Computed values

At the r2SCAN+U and HSE06 level, MnSeO₃ (manganese selenite) (P2₁/c) shows a static εr of 8.5. At the DFT (r2SCAN) level, Ac₂BiIrO₈ (P1̄) shows a shortest Ir–O distance of 1.92 Å, a shortest Bi–O distance of 2.07 Å and a shortest Ac–O distance of 2.42 Å. At the DFT (r2SCAN) level, Ca2ZnMoN4 (Pmn21) shows a frequency ω of the strongest infrared-active mode of 615 cm^-1, a band strength A of the most intense IR absorption of 2536 km/mol, a total infrared intensity of 8710 km/mol and a highest polar LO phonon frequency of 900 cm^-1. According to DFT (r2SCAN), Nb₃Sb₂Te₅ (I4̄3m) has a phonon contribution to the Helmholtz free energy (T = 50 K) of 28 meV/atom, a phonon contribution to the Helmholtz free energy (T = 100 K) of 24 meV/atom, a phonon contribution to the Helmholtz free energy (T = 200 K) of 4 meV/atom, a phonon contribution to the Helmholtz free energy (T = 298 K) of -27 meV/atom, a phonon contribution to the Helmholtz free energy (T = 600 K) of -165 meV/atom and a phonon contribution to the Helmholtz free energy (T = 1000 K) of -408 meV/atom. At the DFT (r2SCAN) level, W₃MoSe₈ (P6̄m2) shows a dimensionless Fröhlich hole–LO-phonon coupling strength of 0.023 and a Fröhlich α for electrons of 0.018. According to DFT (r2SCAN), Sr₂GdSbO₆ (P2₁/c) (absolute temperature 600 K) has a cutoff frequency for 50% of the phonon heat transport in 100 nm grains of 65 cm^-1 and a cutoff frequency for 90% of the phonon heat transport in 100 nm grains of 224 cm^-1. According to DFT (r2SCAN), the Zn 2p core level of CdZn₄Te₄Se (Imm2) (reference: zinc, in space group 194) has a core-level-to-VBM binding energy difference of 1021.56 eV, a core-level ΔEb of -0.24 eV, a ΔBE (initial-state contribution) of -1.17 eV and a final-state part of the XPS binding energy shift of 0.93 eV. At the r2SCAN+U level, MnFeP₄O₁₂ (manganese iron cyclotetraphosphate) (C2/c) (absolute temperature 300 K) shows a median heat-carrier MFP of 2.6 nm, a median velocity of the phonons responsible for heat conduction of 1.8 km/s and a median τ of heat-carrying phonons of 1.6 ps. At the r2SCAN+U level, MgGaMoO4 (Imma) (at 600 K) shows a wavenumber below which vibrational modes carry 50% of the heat current of 81 cm^-1 and a wavenumber below which vibrational modes carry 90% of the heat current of 179 cm^-1. At the r2SCAN + spin-orbit coupling level, electrons in RbBO₂ (rubidium metaborate) (R3̄c) shows a thermopower S with 1e+18 carriers/cm³ at 900 K of -559 μV/K, a thermopower S with 1e+19 carriers/cm³ at 900 K of -362 μV/K and a thermopower S with 1e+20 carriers/cm³ at 900 K of -176 μV/K. At the DFT (r2SCAN) level, YCuZnAs₂ (P3m1) shows a root-mean-square displacement of Y along one axis at 298 K of 0.086 Å, a root-mean-square displacement of Cu along one axis at 298 K of 0.120 Å, a root-mean-square displacement of Zn along one axis at 298 K of 0.107 Å and a root-mean-square displacement of As along one axis at 298 K of 0.085 Å. According to DFT (r2SCAN), BaCo2Ge2 (I4/mmm) has an axial strain εa (%) at a volume strain of 1% of 0.27 and a percentage change in lattice constant c for a volume change of 1% of 0.45. According to r2SCAN+U, Ca₂MnWO₆ (R3) (absolute temperature 300 K) has a third-order force as a percentage of the second-order force for classical thermal displacements of 16, a percentage contribution of four-phonon processes to the scattering of heat-carrying phonons of 5 and an off-diagonal contribution to lattice thermal conductivity in percent of 11. At the r2SCAN+U and HSE06 level, ZnCrSF₅ (P1) (remark: signs depend on the cell's orientation) shows a piezo constant e11 of -0.07 C/m², a piezo constant e12 of -0.18 C/m², a piezo constant e13 of -0.11 C/m², a piezo constant e14 of 0.10 C/m², a piezo constant e15 of -0.02 C/m² and a piezo constant e16 of 0.09 C/m². At the DFT (r2SCAN) level, La₃CuGeS₇ (P6₃) (absolute temperature 600 K) shows a κph of 1.3 W/m-K, a lattice thermal conductivity κ_pure of isotopically pure material of 1.3 W/m-K, a phonon thermal conductivity for a grain size of 100 nm of 0.98 W/m-K, a lattice contribution to the thermal diffusivity of 0.72 mm²/s, a CV per unit volume of 1.77 MJ/(m³ K) and a Cv-weighted anharmonic phonon linewidth as % of frequency of 4.6. According to r2SCAN + spin-orbit coupling, holes in Pd₅InAs (P4/mmm) (remark: The undoped crystal's own electrons and holes change the coefficient by 10 μV/K or more up to 10²⁰ per cm³ at 300 K, up to 10²¹ at 600 K and up to 10²¹ at 900 K, and the second set's often at heavier doping and lower temperature too. Those values, of which some even have their sign reversed, hang on the overlap, and on giving electrons and holes the same relaxation time. r2SCAN can close a real gap) has a thermopower S with 1e+18 carriers/cm³ at 600 K of -1 μV/K, a thermopower S with 1e+19 carriers/cm³ at 600 K of -1 μV/K, a thermopower S with 1e+20 carriers/cm³ at 600 K of 0 μV/K and a thermopower S with 1e+21 carriers/cm³ at 600 K of 8 μV/K.